First-principles data

crystal & symmetry & theory & volume [Å3/atom] \\
\hline
hexagonal Rh$_3$CuPd$_2$ & P$\bar{6}$2m & DFT (PBE) & 14.3 \\
monoclinic GaAl$_3$As$_2$Sb$_2$ & Pm & DFT (PBEsol) & 25.9 \\
tetragonal Ti$_3$Nb & I4/mmm & DFT (PBE) & 17.6 \\
InGaAl2As2Sb2 & Pm & DFT (r2SCAN) & 27.5 \\